First-principles data

* Cd2Zn3S4Te (R3m): HISS calculated band gap 0.77 eV
* spinel ZnGa2O4 (Fd-3m), +3% uniaxial strain along [110]: AM05 calculated band gap 2.48 eV
* InAlO3 (R3m), -3.6% biaxial strain in the (11-20) plane: r2SCAN calculated band gap 2.98 eV
* NbS2 (R-3m), -1.5% biaxial strain in the (0001) plane, other dimensions held: HSE06+D3(BJ) calculated band gap 0.00 eV; vs experimental value: unstrained NbS2 (phase not stated): band gap = 0 eV (a metal, no gap)